Na<sub>3</sub>Co<sub>3</sub>MnO<sub>8</sub> (R-3m, no. 166); r²SCAN+U; CBM effective mass 1.60 m_0
AgCd2GaO4 (I-42m); HSE06 + SOC; CBM effective mass 0.22 m_0
LaScS3 (Pnma); r²SCAN; CBM effective mass 0.54 m_0
Ba<sub>3</sub>BAsS<sub>7</sub> (Pnma, no. 62); r²SCAN+rVV10; CBM effective mass 0.81 m_0
CaTiIrO6 (P-31c); r²SCAN; CBM effective mass 5.40 m_0
K<sub>2</sub>B<sub>12</sub>F<sub>12</sub>·4H<sub>2</sub>O (P-1, no. 2); r²SCAN; CBM effective mass 0.81 m_0
KLiZn<sub>2</sub>Br<sub>6</sub> (C2/c, no. 15); r²SCAN+rVV10; CBM effective mass 0.44 m_0
K5SnAs3 (P21/c); r²SCAN+rVV10; CBM effective mass 0.21 m_0
Rb2ReI2Br4 (I4/m); r²SCAN+rVV10; CBM effective mass 3.80 m_0
Cs<sub>3</sub>NaPt<sub>2</sub>(CN)<sub>8</sub>·3H<sub>2</sub>O (C2/c, no. 15); r²SCAN+rVV10; CBM effective mass 0.78 m_0
RhF<sub>4</sub> (P2<sub>1</sub>/c, no. 14); r²SCAN+rVV10; CBM effective mass 9.00 m_0
MgPdF<sub>6</sub> (P-31c, no. 163); r²SCAN; CBM effective mass 3.70 m_0